Computed values

Q: What does DFT-r2SCAN give for V2CoGa in #123?
A: The bare plasma frequency ω_pl is 3.95 eV, the r.m.s. Fermi speed is 2.99 ×10⁵ m/s, the resistivity–mean free path product (ρλ) is 10.6 ×10⁻¹⁶ Ω m², the lowest plasma frequency ω_p is 3.83 eV, the maximum plasma energy ħω_p is 4.01 eV and the ρλ product along the best axis is 9.81 ×10⁻¹⁶ Ω m².

Task: estimate the DFT-r2SCAN result for Sc2FeIrGa4 in #38.
Answer: bare plasma frequency ω_pl 2.98 eV, r.m.s. Fermi speed 3.26 ×10⁵ m/s, resistivity–mean free path product (ρλ) 19.8 ×10⁻¹⁶ Ω m², lowest plasma frequency ω_p 1.73 eV, maximum plasma energy ħω_p 3.67 eV and ρλ product along the best axis 13.1 ×10⁻¹⁶ Ω m²